Calculated properties

We ran HSE06 hybrid DFT on RbAlTe2 (space group I4/mcm) and found that its calculated band gap Eg is 2.6 eV. We ran RPBE on the (0001) surface plane of Ni13Sc3B2 (space group P6/mmm, #191) and found that its ΔE_N (RPBE) is -0.27 eV. We ran DFT (PBEsol) on Ac3Co2Ni4B6C3 (space group I4/mmm) and found that its net spin moment is 0.0 μB per atom. We ran r2SCAN meta-GGA on Ti2Si2SeS (space group P4mm, #99) and found that its bulk modulus B0 is 108 GPa. We ran HSE06 hybrid DFT on MoNb2O8 (space group P1, #1) and found that its calculated lowest direct bandgap is 3.81 eV. We ran HSE06+D3 on CaNa3Cs4AsTe3 (space group C2/m, #12) and found that its calculated band gap Eg is 2.3 eV. When CuAgSrSiSe4 (space group I-4, #82) is calculated with HSE06+D3, the net spin moment is 0.0 μB per atom. We ran r2SCAN meta-GGA on LiLuHf4Zr15O39 (space group P1) and found that its rigidity modulus is 91 GPa and its tensile modulus is 236 GPa. We ran r2SCAN+rVV10 on rhombohedral RbGeI3 (space group R3m, #160) and found that its crystallographic density Dx is 4.34 g/cm3, its decomposition energy (negative if stable) is 33 meV/atom and its E_coh is 2.71 eV/atom. We ran HSE06 hybrid DFT on GaZn2PN4 (space group I-4, #82) and found that its cell volume per atom is 11 Å³ per atom. We ran band alignment (HSE06, as a correction to r2SCAN) on the (010) surface plane of ZrLa2CaO6 (space group P2_1/c, #14) (against: GaAs) (remark: about 0.3 eV more on a face of like energy) and found that its E_CBM − E_CBM(GaAs) at the HSE06 level is 3.44 eV. When MgBa2Te3 (space group Pnma, #62) is calculated with HSE06 hybrid DFT, the net spin moment is 0.0 μB per atom.